Simulation summary

low-density a-InGaZnO<sub>4</sub> (ρ = 5.53 g/cm³), O atom (bonded to 1 In, 1 Ga and 2 Zn; 2.44 Å from the defect) at an O vacancy (charge 0; the missing O was bonded to 2 In, 1 Ga and 1 Zn; nearest metals Ga at 1.4 Å, Zn at 1.6 Å, In at 2.5 Å, In at 2.9 Å and Ga at 3.1 Å) by LAK on r2SCAN geometries (remark: such values missed their lab check; a learned potential made the glass; the sign means little, as η is near 1) -> ¹⁷O quadrupole coupling constant (C_Q) 2.53 MHz
non-crystalline In–Ga–Zn oxide with [In]:[Ga]:[Zn] = 3:1:1, O atom (bonded to 3 In and 1 Zn; 3.73 Å from the defect) at an O vacancy (charge +2; the missing O was bonded to 1 In and 3 Zn; nearest metals Zn at 2.2 Å, Zn at 2.6 Å, In at 2.7 Å, Zn at 2.7 Å and Zn at 3.3 Å) by r2SCAN (remark: such values missed their lab check; a learned potential made the glass) -> ¹⁷O quadrupole coupling constant (C_Q) 2.83 MHz, η (EFG) 0.51
amorphous Ga<sub>2</sub>O<sub>3</sub>, O atom (bonded to 3 Ga; 3.74 Å from the defect) at an O vacancy holding two H (charge +2; as one H on metal and a hydroxyl; the missing O was bonded to 3 Ga; nearest metals Ga at 1.8 Å, Ga at 1.9 Å, Ga at 2.4 Å, Ga at 3.1 Å and Ga at 3.5 Å) by r2SCAN (remark: such values missed their lab check; a learned potential made the glass) -> ¹⁷O quadrupole coupling constant (C_Q) 5.85 MHz, η (EFG) 0.60
amorphous In-Ga-Zn oxide (In:Ga:Zn = 3:1:2), O atom (bonded to 3 In; 3.76 Å from the defect) at interstitial H (charge -1; as a hydroxyl; nearest metals Ga at 2.4 Å, In at 2.6 Å, In at 2.7 Å, Zn at 3.3 Å and In at 3.6 Å) by r2SCAN (remark: such values missed their lab check; a learned potential made the glass; it may ionize in a larger cell; metals trap two of the electrons, and in HSE06 such forms are almost never as stable as charge +1) -> ¹⁷O quadrupole coupling constant (C_Q) 5.82 MHz, η (EFG) 0.52